Calculated properties

Compound  Space group  Case  Method  Remark  Result
MoSn₂O₆  P4₂/mnm, no. 136  (001) facet, 9.7-Å-thick slab  DFT-PBEsol  -  conduction band minimum below the vacuum level 4.28 eV
Y2PtZn3  Pmm2  In substituting for Zn (next to 2 Pt and 1 Zn), 1 in 24  DFT-PBEsol  -  near-Fermi-level density of states (DOS, window half-width ≈ 0.4 eV) 0.633 states/eV per atom
YSc2Al  P4mm  (110) surface, 9.4 Å film  BEEF-vdW  -  theoretical electronic band gap 0.00 eV
ordered PbSe₀.₈Te₀.₂  Immm, no. 71  (010) facet, 9.3-Å-thick slab  PET-OMat-S (machine-learned potential)  -  surface energy σ 0.19 J/m²
CoPt₂Ni₃  P-3m1, no. 164  (10-10) facet, 9.1-Å-thick slab  HSE12s  doubtful: the run may have ended in a false, metastable or unconverged electronic or spin state  max. atomic spin moment m_s 2.519 μ_B
La₂PdZn  P2₁/m, no. 11  (010) facet, 9.2-Å-thick slab  rev-vdW-DF2  -  theoretical electronic band gap 0.00 eV
Sn2Ge3SSe4  Cm  Al substituting for Sn (next to 6 Se), 1 in 6  BEEF-vdW  doubtful: it includes the strain energy of another functional's geometry  substitution energy 0.38 eV
ZrTeS₄  P2/m, no. 10  free-standing 2D crystal, 1-layer slab  r²SCAN+rVV10  doubtful  m_e* 0.22 m₀
LiCN₄H₂O  P-1, no. 2  free-standing 2D crystal, 1-layer slab  rVV10  doubtful  directional harmonic mean hole mass ⟨1/m_h*⟩⁻¹ 6.990 m₀
SrCaIn2Al2Te8  P422  -  DFT (LDA)  doubtful: it includes the strain energy of another functional's geometry  formation enthalpy -0.76 eV/atom
Cr3Fe  R-3m  -  MACE-MPA-0 (machine-learned potential)  -  K_0 193 GPa
ZrAu₂Ga  Fm-3m, no. 225  -  DFT-r2SCAN  doubtful  near-Fermi-level density of states (DOS, window half-width ≈ 0.2 eV) 0.337 states/eV per atom